DFT (PBEsol) predicts that Ti$_{14}$W$_4$B$_4$C$_{17}$ (R-3m) has a volume of 10 Å³/atom. r2SCAN meta-GGA gives the (10-1) Y$_2$GeO$_5$ surface (C2/c) a surface energy of 1.0 J/m2. r²SCAN+rVV10 predicts that Cs$_2$SiSb$_2$ (Pccn) has a formation energy of -0.5 eV/atom. r2SCAN meta-GGA predicts that W$_3$Al$_5$B (Cmcm) has a density of 9.24 g/cm³, an energy above competing phases of 130 meV/atom, a cohesive energy of 5.45 eV/atom and a states at Fermi level of 0.60 per eV per atom. r²SCAN+U gives Rb$_2$Ni$_2$(SO$_4$)$_3$ langbeinite (remark: the magnetic order is undecided) a magnetic moment of 0.0 μB/atom. r2SCAN meta-GGA gives Ti8As2S9 (C2/m) a volume of 19 Å³/atom. the study of doping limits (r²SCAN+rVV10, against HSE06's band edges) gives SrIn$_2$Se$_4$ (Pnma) a p-type doping limit above the valence-band top of 0.18 eV and a n-type doping limit below the conduction-band bottom of -0.48 eV. r2SCAN meta-GGA gives CaPbV$_2$O$_8$ (C2) a calculated band gap of 1.6 eV. r²SCAN+U predicts that SrV4O9 (P4/n) has a density of 3.89 g/cm³ and an energy above competing phases of 17 meV/atom. r²SCAN+rVV10 gives the (201) BaCuSi surface (P2$_1$3) an adsorption energy of whole NH3 in the try's functional of -0.86 eV. r2SCAN meta-GGA gives GaSnSbO6 (P42nm) a shear modulus of 107 GPa and a Young's modulus of 275 GPa. r2SCAN meta-GGA predicts that NaSrCu$_2$ScZrSe$_6$ (P2$_1$) has a density of 5.23 g/cm³, an energy above competing phases of 3 meV/atom and a cohesive energy of 4.43 eV/atom.